Si2N2O (amorphous, surface groups per nm²: 1.7 NH2, 3.4 OH, 3.4 NH), etch step (*NH)2(*O)Si(OH) + HF(g) + NH3(g) → (*NH)2(*O)SiF + H2O(g) + NH3(g) (HF replacing OH, with NH3 as the proton's relay), at the Si atom initially bonded to two O (1.62, 1.66 Å) and two N (1.70, 1.73 Å), 1.62 Å bond cleaved, 1.18 nm² surface cell by HSE06-D3(BJ)//r²SCAN+rVV10 (remark: r2SCAN+rVV10 missed its lab check on barriers; a higher saddle may lie on the way; its edge-sharing tetrahedra may be unusually reactive; one patch of a glass that a learned potential made; one site of one small amorphous model; the saddle covers only a later part of the step; the surface is metastable, as it has a lower form) => relative TS energy (separated reactants = 0) -0.23 eV
the gas-phase dissociative ionization e⁻ + SbMe2(NEtMe) → SbMe(NEtMe)⁺ + CH3 + 2 e⁻ by PBE0-D3(BJ)//ωB97X-D3(BJ) (remark: not checked against measurements) => thermochemical threshold at 0 K 8.67 eV
Al3Pd2 in P-3m1, isolated [0001] nanowire with a diameter of 0.97 nm, made, 24 atoms/cell, cell formula Al14Pd10 by DFT-r2SCAN => proportion of bulk bonds up to 3.08 Å long missing from the unrelaxed as-cut structure 25 %, share of atoms with fewer nearest neighbours than in the bulk (ideal cut) 75 %
formation of CH2CH2I* and H* from CH3CH2I* on the Rh(111) slab with Cp preadsorbed at a surface density of 1.9 nm⁻², slab area 1.57 × 10⁻¹⁴ cm² per cell by optB88-vdW//rev-vdW-DF2 (remark: the same calculation in rev-vdW-DF2 missed its lab check on clean surfaces' barriers; only an estimate, as no saddle converged; further bonds break past the saddle) => E_a from the adsorbed reactant 0.88 eV